DFT results

Task: estimate the DFT-r2SCAN result for Ti₄GaN₃ [P6₃/mmc].
Answer: nearest neighbours (Ti–N) 2.07 Å and nearest neighbours (Ga–Ti) 2.77 Å

Task: estimate the DFT-r2SCAN result for Au₄ScY [P4/mmm].
Answer: plasma energy 4.4 eV, root mean square Fermi speed 0.66 ×10⁶ m/s, states of both spins at Fermi level 0.34 per eV per atom, electron phonon coupling lambda 0.19, transport electron phonon coupling 0.20 and phonon energy below which half of the transport coupling lies 9.5 meV

Task: estimate the DFT-r2SCAN result for TaP (tantalum phosphide) [I4₁md] (remark: may be too low, without LO-TO splitting).
Answer: highest phonon frequency 432 cm-1

Q: What does DFT-r2SCAN give for Os₂La₃O₁₀ [C2/m]?
A: The energy above hull is 0.0 meV/atom, the cohesive energy is 6.30 eV/atom, the density is 8.04 g/cm³ and the formation energy with spin-orbit coupling is -2.544 eV/atom.